Computed values

DFT (r2SCAN) predicts that CaNb<sub>2</sub>Ir<sub>2</sub> (No. 139) has a heat of formation of -0.55 eV/atom.